Computed values

- gallium zinc oxide (amorphous, 2 Ga per 1 Zn), O atom (bonded to 2 Ga and 1 Zn; 3.95 Å from the defect) at an O vacancy (charge +2; the missing O was bonded to 2 Ga and 1 Zn; nearest metals Zn at 2.6 Å, Ga at 2.9 Å, Ga at 3.0 Å, Ga at 3.1 Å and Ga at 3.2 Å): r²SCAN (remark: not checked against measurements; a learned potential made the glass; without the cell's charged background, about 0.2 eV higher per unit of positive charge; with the core hole its sign may differ) initial-state chemical shift of the O 1s binding energy from its mean in the defect-free film -0.05 eV, initial-state O 1s core-level binding energy shift relative to the same atom in the defect-free structure -0.02 eV
- a-InGaZnO4 at a low density of 5.53 g/cm³, O atom (bonded to 2 In and 1 Zn; 3.47 Å from the defect) at an O vacancy (charge +2; the missing O was bonded to 3 In; nearest metals In at 2.3 Å, In at 2.4 Å, In at 3.0 Å, Ga at 3.5 Å and In at 3.6 Å): r²SCAN (remark: not checked against measurements; a learned potential made the glass; includes a lasting rearrangement of the glass; without the cell's charged background, about 0.2 eV higher per unit of positive charge; with the core hole its sign may differ) initial-state chemical shift of the O 1s binding energy from its mean in the defect-free film -0.10 eV, initial-state O 1s core-level binding energy shift relative to the same atom in the defect-free structure 0.13 eV